Q: What does PBE+U give for V3CoAg3O8 (space group P-1)?
A: The maximum local spin moment is 2.690 μB.

Task: estimate the DFT-PBEsol result for C1 Cr1 N1 Ti1 (space group R3m, rhombohedral) (remark: not the ground state).
Answer: calculated electronic band gap 0.00 eV

Q: What does DFT-PBEsol give for O2 Se1 Sr3 (space group P$\bar{3}$m1, trigonal)?
A: The Θ$_{D}$ (elastic) is 350.3 K.

In the lab, NiAs (hexagonal, P63/mmc) shows a formation enthalpy of -72 kJ/mol (298 K).
Task: estimate the DFT-PBE result for NiAs (space group Cmc21).
Answer: formation energy from the elements -0.29 eV/atom